| Formula | Symmetry | Theory | Magnetic moment per atom [Bohr magnetons per atom] |
|---|---|---|---|
| FeO | P6₃/mmc | r²SCAN | 2.01 |